Computed values

bare (110) facet of GaP, etch step *GaBr + HBr(g) → *GaBr-Br + H (on 1 P), where Br is shared with Ga (HBr splitting its H-Br bond; once the site has reacted with 1 HBr), 1.25 nm² supercell
functional: ωB97M-V//r2SCAN+rVV10
remark: not checked against measurements
adsorption energy of the unreacted molecule (negative = exothermic): -0.64 eV

InGaZnO4 in P2/m, Sn on Ga's site next to a vacancy of Zn, with its cations ordered, net spin 1 μB at charge +2 and 0 μB at charge +1
functional: HISS
remark: one charge is never the lowest (negative U); such values missed their lab check
E_rel (q = +2, from the q = +1 geometry): 1.57 eV
Huang–Rhys factor on the q = +2 potential energy surface, starting from the q = +1 structure: 43
effective phonon energy ħΩ in charge state +2, along the +2/+1 configuration coordinate: 34 meV
E_rel (q = +1, from the q = +2 geometry): 1.72 eV
Huang–Rhys factor on the q = +1 potential energy surface, starting from the q = +2 structure: 44
effective phonon energy ħΩ in charge state +1, along the +2/+1 configuration coordinate: 37 meV

Ga-Zn-O in the amorphous phase (Ga:Zn at. ratio 1:5), O atom (bonded to 1 Ga and 3 Zn; 3.86 Å from the defect) at an O vacancy holding one H (charge +1; as H on metal; the missing O was bonded to 1 Ga and 2 Zn; nearest metals Zn at 1.7 Å, Zn at 1.9 Å, Ga at 2.4 Å, Zn at 2.8 Å and Zn at 2.8 Å)
functional: r²SCAN
remark: not checked against measurements; a learned potential made the glass; without the cell's charged background, about 0.2 eV higher per unit of positive charge; with the core hole its sign may differ
O 1s binding energy shift in the initial-state approximation, relative to the O mean in the pristine film: -0.46 eV
initial-state O 1s core-level binding energy shift relative to the same atom in the defect-free structure: -0.01 eV

the aqueous half-reaction [TiCl(OH)(H2O)4]²⁺ + H⁺ + e⁻ ⇌ [TiCl(H2O)5]²⁺
functional: ωB97M-V/SMD//B3LYP-D4 with no outer waters
remark: this method missed its lab check; the method's mean absolute error on like measurements is 0.49 V
standard electrode potential relative to the standard hydrogen electrode (SHE): 0.82 V

gas-phase DEA of Pt(OH)(Me-amd) releasing the Me-amd⁻ anion and neutral Pt(OH), Me-amd: N,N'-dimethylacetamidinato
functional: ωB97M-V//ωB97X-D3(BJ)
remark: not checked against measurements
thermochemical threshold Eth(0 K): 2.10 eV

diffusion of the interstitial F along the (211) twin boundary in C11b WSi2
functional: r²SCAN
remark: not checked against measurements; some host atoms leave their sites in the lowest form
energy of the defect at the boundary minus that of the same defect in bulk WSi2: -3.11 eV

a-ZrSiO4, reaction Si-O + NH3 → Si-NH2 + H-O of one molecule with one Si-O bond, for one representative 1.64 Å Si–O bond, attacked Si coordinated by 4 O, leaving O by 2 Si, Si–O–Si angle 120°
functional: r2SCAN on r2SCAN+rVV10 geometries
remark: not checked against measurements; a learned potential made the glass; other bonds change too; the search is unsure in glasses with a metal
reactant complex energy with respect to the isolated molecule and the empty glass: -0.30 eV

one additional Ar atom incorporated in an amorphous Ta36Si14N50 matrix, zero-point energy omitted, average of the model structures
functional: PBEsol on rescaled r2SCAN geometries
remark: not checked against measurements; one hop may have a higher saddle; the chain of hops may not join up in DFT; leaves out a cell with no converged saddle; for H in metallic glasses such barriers are mostly above the measured ones; a learned potential made the glass
activation energy for permeation per atom, referenced to gaseous Ar: 7.24 eV

Sb atom dissolved interstitially in amorphous AlN, total charge +1, EF halfway between the band edges, sample mean over cells with the metal at each cell's lowest-energy site
functional: HSE06 on r2SCAN geometries
remark: not checked against measurements; a learned potential made the glass; the glass settled further in some cells
dissolution energy with respect to a free Sb atom: -0.31 eV

bare GaAs(110), C atom (bonded to H and 2 C; one of 2 alike) of intact adsorbed MgCp2, coverage 0.74 per nm²
functional: PBEsol ΔSCF on r2SCAN+rVV10 geometries
remark: its lab check passed, but had no case like this; partly dissociated, with a bond stretched by over 18%
BE(C 1s) relative to E_vac of the surface prior to adsorption (single-line experimental calibration): 288.83 eV

ferroelectric LiNbO3 in R3c, Pb on Li's site, with the pure elements as reservoirs
functional: rev-vdW-DF2 with HSE06 band edges
remark: not checked against measurements
defect formation energy with EF halfway between the VBM and CBM: 3.14 eV
favoured charge state with the Fermi energy at the middle of the band gap: 1 e

InP, Cd–H defect pair (Cd(In)–H(i)), lowest-energy configuration for each charge state
functional: r²SCAN
relaxation volume ΔV_rel of the 0 charge state: 10.8 Å³
strain derivative of the formation energy in charge state 0 under tensile biaxial strain in the (001) plane: -42 meV/%
strain sensitivity of the defect formation energy under [110] uniaxial tensile stress, signed minimum over orientations (q = 0): -24 meV/%
strain derivative of the defect formation energy for uniaxial stress along [110] (tensile strain positive), charge state 0, maximum over defect orientations: -17 meV/%

orthorhombic RhSi in Pnma, No. 62, Sc in solid solution, element-rich limits at μi = μi(pure element) or where a vacancy formation energy reaches zero, other compounds neglected
functional: PBEsol on r2SCAN geometries
remark: the same calculation in r2SCAN missed its lab check; this route is in doubt
activation energy for Rh-vacancy-mediated diffusion at equilibrium under Rh-rich conditions, referenced to the most stable site: 7.42 eV
Si-rich equilibrium activation enthalpy of diffusion via V_Rh, with its most stable site as the zero of energy: 3.73 eV

(2×2) phase of fcc-site O on Ir(111) at 1/4 ML coverage, Si atom (in Br2Si; bonded to 2 Br, and to O and Ir of the surface) of reacted SiBr4 (split into Br2Si (on Ir and O) and 2 × Br (on Ir)), coverage = 0.98/nm2
functional: r2SCAN+rVV10
remark: other products may be lower
distance from Si to its nearest bonded Br neighbour: 2.23 Å
d_max(Si–Br): 2.36 Å
Si–O bond length to the surface: 1.61 Å
Si–Ir bond length to the surface: 2.33 Å
height above the topmost non-hydrogen atom of the adsorbate-free surface: 0.9 Å

4H-SiC, Mg–Sc defect pair (Mg(Si)–Sc(Si)), 4H polytype, charge 0, spin 3/2, on the hexagonal site of Si and the quasi-cubic site of Si, about Cs symmetry, nucleus: C with 2 Si at 1.82 Å, 1 Mg at 2.08 Å and 1 Sc at 2.10 Å, with the most spin
functional: HSE
remark: the ground state is unsure
¹³C hyperfine tensor eigenvalue with the smallest absolute value: -3.09 MHz
middle principal component of the carbon-13 HFC tensor (ordered by magnitude): -4.22 MHz
A(¹³C) principal value (largest in magnitude): 50.0 MHz
core contribution to A_iso(¹³C): -22.1 MHz

Ia-3 In2O3 with 4.8×10²⁰ Tl atoms/cm³ occupying 1.56% of the In positions, periodic supercell, dopant charge state q = 0, site next to 6 O, undoped r2SCAN cell parameters, site point group 2, SOC not included
functional: LAK on r2SCAN geometries
remark: not checked against measurements; another form is close in energy, and other methods may prefer it
free carriers per dopant in the host bands: 0.00